Calculated properties

PBEsol predicts that monoclinic Cd2Hg2Zn4Se7S [Pm] has a density of 6.121 g/cm³, a mean distance to the nearest neighbour of 2.465 Å, a lattice constant a of 7.141 Å, a lattice constant b of 4.123 Å, a lattice constant c of 13.78 Å and a β of the conventional cell of 99.97 °.
PBEsol predicts that monoclinic InGa3BNP4 [Cm] has a density of 4.568 g/cm³, a mean distance to the nearest neighbour of 2.079 Å, a lattice constant a of 11.96 Å, a lattice constant b of 3.636 Å, a lattice constant c of 9.048 Å and a β of the conventional cell of 119.2 °.
r2SCAN gives rhombohedral Ba2Sr2Pd2Au [R3m] a density of 6.316 g/cm³, a mean distance to the nearest neighbour of 3.299 Å, a lattice constant a of 5.403 Å, a lattice constant c of 26.82 Å, a mean distance from Sr to its 5 nearest neighbours of 3.312 Å and a mean distance from Ba to its 5 nearest neighbours of 3.319 Å.
r2SCAN gives monoclinic Cd5HgS3Te2Se [Cm] a density of 5.665 g/cm³, a mean distance to the nearest neighbour of 2.613 Å, a lattice constant a of 16.10 Å, a lattice constant b of 4.367 Å, a lattice constant c of 10.32 Å and a β of the conventional cell of 105.6 °.
HSE06 predicts that ScIn2AlGaN5 [Cm] has a density of 5.531 g/cm³, a mean distance to the nearest neighbour of 1.995 Å, a lattice constant a of 11.02 Å, a lattice constant b of 3.338 Å, a lattice constant c of 8.248 Å and a β of the conventional cell of 119.1 °.
r2SCAN gives Y3AgPd2Si2Ge [Amm2] a density of 6.831 g/cm³, a mean distance to the nearest neighbour of 2.711 Å, a lattice constant a of 4.161 Å, a lattice constant b of 11.90 Å, a lattice constant c of 7.031 Å and a mean distance from Ag to its 12 nearest neighbours of 3.036 Å.
PBEsol predicts that antifluorite K2ReBr6 [Fm-3m] (remark: not the ground state) has a density of 4.492 g/cm³, a mean distance to the nearest neighbour of 2.757 Å, a lattice constant a of 10.32 Å and a mean distance from K to its 12 nearest neighbours of 3.650 Å. When K2ReBr6 (Fm-3m) is measured, the density is 4.4 g/cm³ (J1_1 type, X-ray density) and a = 10.387 Å (K2PtCl6 type, X-ray powder diffraction).
r2SCAN gives orthorhombic Sr2Pd3ZnAl2Ga2 [I2_12_12_1] a density of 6.220 g/cm³, a mean distance to the nearest neighbour of 2.706 Å, a lattice constant a of 6.207 Å, a lattice constant b of 6.228 Å, a lattice constant c of 20.81 Å and a mean distance from Ga to its 4 nearest neighbours of 2.562 Å.
r2SCAN predicts that triclinic YCuMoWO8 [P1] has a density of 6.072 g/cm³, a mean distance to the nearest neighbour of 1.868 Å, a lattice constant a of 4.987 Å, a lattice constant b of 6.021 Å, a lattice constant c of 6.029 Å and a mean distance from W to its 6 nearest neighbours of 1.963 Å.
r2SCAN gives monoclinic Sc4SbTeS3 [Cm] a density of 4.229 g/cm³, a mean distance to the nearest neighbour of 2.650 Å, a lattice constant a of 12.94 Å, a lattice constant b of 3.826 Å, a lattice constant c of 9.491 Å and a β of the conventional cell of 118.6 °.
r2SCAN predicts that monoclinic Cd6Te4SSe [Cm] has a density of 5.540 g/cm³, a mean distance to the nearest neighbour of 2.702 Å, a lattice constant a of 16.71 Å, a lattice constant b of 4.513 Å, a lattice constant c of 10.69 Å and a β of the conventional cell of 105.6 °.
r2SCAN gives monoclinic Ga3SiCP3 [Pm] a density of 4.114 g/cm³, a mean distance to the nearest neighbour of 2.169 Å, a lattice constant a of 6.048 Å, a lattice constant b of 3.581 Å, a lattice constant c of 6.377 Å and a β of the conventional cell of 90.34 °.
r2SCAN gives monoclinic Al2In2AsSb3 [C2] a density of 4.947 g/cm³, a mean distance to the nearest neighbour of 2.603 Å, a lattice constant a of 13.88 Å, a lattice constant b of 6.251 Å, a lattice constant c of 6.248 Å and a β of the conventional cell of 116.4 °.
r2SCAN gives Sc5Ti3As8 [Cm] a density of 5.165 g/cm³, a mean distance to the nearest neighbour of 2.651 Å, a lattice constant a of 26.03 Å, a lattice constant b of 3.776 Å, a lattice constant c of 6.539 Å and a β of the conventional cell of 104.5 °.
r2SCAN gives cubic Lu8CNO6 [Fm-3m] a density of 12.13 g/cm³, a mean distance to the nearest neighbour of 2.350 Å, a lattice constant a of 9.411 Å, a mean distance from N to its 6 nearest neighbours of 2.359 Å and a mean distance from C to its 6 nearest neighbours of 2.346 Å.
r2SCAN gives tetragonal TaNb3Mn2In2 [I4/mmm] a density of 9.767 g/cm³, a mean distance to the nearest neighbour of 2.692 Å, a lattice constant a of 5.908 Å, a lattice constant c of 15.57 Å, a mean distance from Nb to its 4 nearest neighbours of 2.613 Å and a mean distance from Ta to its 4 nearest neighbours of 2.599 Å.